Calculated properties

formula & symmetry & case & method & remark & result \\
\hline
rhombohedral LiBiTi$_{2}$O$_{6}$ & R3 & +3% (0001) biaxial strain, out-of-plane dimension fixed & DFT-PBE & doubtful & hole mass (harmonic mean over directions) 2.571 m_e \\
ThB2C & R-3m & - & r2SCAN+SOC & - & density of states within about 0.4 eV of the Fermi level 0.229 states/eV per atom \\